Simulation summary

1. orthorhombic Eu1 N3 Np1 (Imma): r2SCAN PDOS(E<sub>F</sub>) of europium 5d orbitals per eV per atom of Eu 0.085, PDOS(E<sub>F</sub>) of europium 4f orbitals per eV per atom of Eu 2.75, PDOS(E<sub>F</sub>) of neptunium 6d orbitals per eV per atom of Np 0.055, PDOS(E<sub>F</sub>) of neptunium 5f orbitals per eV per atom of Np 1.99, PDOS(E<sub>F</sub>) of nitrogen 2p orbitals per eV per atom of N 0.27
2. Li3Ce2PaS6 (C2/m): r2SCAN PDOS(E<sub>F</sub>) of cerium 5d orbitals per eV per atom of Ce 0.70, PDOS(E<sub>F</sub>) of cerium 4f orbitals per eV per atom of Ce 0.79, PDOS(E<sub>F</sub>) of protactinium 6d orbitals per eV per atom of Pa 0.52, PDOS(E<sub>F</sub>) of protactinium 5f orbitals per eV per atom of Pa 2.12, PDOS(E<sub>F</sub>) of sulfur 3p orbitals per eV per atom of S 0.050
3. tetragonal Cu1 Fe1 La1 Si2 (I-4m2): r2SCAN PDOS(E<sub>F</sub>) of lanthanum 5d orbitals per eV per atom of La 0.57, PDOS(E<sub>F</sub>) of lanthanum 4f orbitals per eV per atom of La 0.073, PDOS(E<sub>F</sub>) of iron 3d orbitals per eV per atom of Fe 0.98, PDOS(E<sub>F</sub>) of copper 3d orbitals per eV per atom of Cu 0.084, PDOS(E<sub>F</sub>) of silicon 3p orbitals per eV per atom of Si 0.18
4. orthorhombic N4 Pu2 U1 (Pbam): r2SCAN PDOS(E<sub>F</sub>) of uranium 6d orbitals per eV per atom of U 0.031, PDOS(E<sub>F</sub>) of uranium 5f orbitals per eV per atom of U 0.69, PDOS(E<sub>F</sub>) of plutonium 6d orbitals per eV per atom of Pu 0.092, PDOS(E<sub>F</sub>) of plutonium 5f orbitals per eV per atom of Pu 2.19, PDOS(E<sub>F</sub>) of nitrogen 2p orbitals per eV per atom of N 0.036